{"compound": "amorphous SiO2 surface model (OH coverage = 4.1 nm⁻²)", "system": "band of the bend of OH bonded to Si (mixed with the Si-O stretch of OH bonded to Si; motion of the slab's own bonds; the 4th highest in wavenumber of 4 such; one mode per cell) at the reacting site before the step O-H* + SiMe2(NMe2)2 → O-SiMe(NMe2)2* + CH4, 1.5 nm² cell", "method": "r2SCAN+rVV10", "remark": "such values missed their lab check in r2SCAN+rVV10; one small patch, and a learned potential made the glass; less sure, as it couples to atoms that were held", "ν̃_harm [cm⁻¹]": 832}
{"compound": "otherwise H-passivated (110) surface of Si", "system": "band of the Si-Cl stretch of Cl bonded to Si (mixed with the motion of the slab's own bonds; one mode per cell) at the reacting site after the step SiH3Cl(g) → SiH3* + Cl* (at two bonded surface atoms (bare Si and bare Si)), 1.3 nm² cell", "method": "DFT (PBEsol)", "remark": "the product may have lower forms", "ν̃_harm [cm⁻¹]": 484}